Simulation summary

V₂MoAu (P4/mmm, no. 123), neutral vanadium on the Mo site, 32-atom cell by r2SCAN+D3(BJ)-ATM => density of states within about 0.4 eV of the Fermi level 1.038 states/eV per atom
Co₂C (Pnnm, no. 58), Sb substituting for Co (Sb_Co), 1 in 16 by DFT (r2SCAN) => density of states within about 0.4 eV of the Fermi level 0.785 states/eV per atom
ZrBi (P2₁3, no. 198), neutral C interstitial (Cᵢ), 32-atom cell by hybrid DFT (HSE06) => density of states within about 0.4 eV of the Fermi level 0.362 states/eV per atom
L12 Pt3Sn (Pm-3m), Cu substituting for Pt, 1 in 24 by DFT (r2SCAN) => density of states within about 0.4 eV of the Fermi level 0.265 states/eV per atom
Y₃SeS₂ (P-3m1, no. 164), neutral N interstitial (Nᵢ), 24-atom cell by MS-B86bl => density of states within about 0.4 eV of the Fermi level 0.383 states/eV per atom
Hf₅Zn (P4/mmm, no. 123), neutral Zn vacancy (V_Zn), 24-atom cell by r2SCAN+D3(BJ)-ATM => density of states within about 0.4 eV of the Fermi level 1.055 states/eV per atom
Ba₃Rh₇B₂ (C2/m, no. 12), neutral Ba vacancy (V_Ba) (20-fold site), 36-atom cell by DFT (r2SCAN) => density of states within about 0.4 eV of the Fermi level 0.840 states/eV per atom
Mg4Rh3Ni (R-3m), neutral Mg vacancy (next to 3 Ni and 5 Rh), 32-atom cell by r2SCAN+rVV10 => density of states within about 0.4 eV of the Fermi level 0.627 states/eV per atom
In₄Al₂N₅As (Cm, no. 8), neutral N vacancy (V_N) (next to 1 Al), 36-atom cell by DFT (r2SCAN) => density of states within about 0.4 eV of the Fermi level 0.134 states/eV per atom
YCr₂O₆ (P-31m, no. 162), Mn substituting for Cr (Mn_Cr), 1 in 6 by SCAN+rVV10 => density of states within about 0.4 eV of the Fermi level 0.391 states/eV per atom, spin polarisation near the Fermi level 100 %, net spin moment of the cell 10 μB, largest spin moment on one atom 2.695 μB
Ta₂Nb₄CN₅ (C2/m, no. 12), neutral Nb vacancy (V_Nb) (next to 6 N), 36-atom cell by HSE12s => density of states within about 0.4 eV of the Fermi level 0.222 states/eV per atom
Fe₃O₄ (I4₁/amd, no. 141), As substituting for O (As_O), 1 in 16 by DFT-PBEsol => density of states within about 0.4 eV of the Fermi level 0.842 states/eV per atom, spin polarisation near the Fermi level -74.76 %, net spin moment of the cell 32.99 μB, largest spin moment on one atom 3.660 μB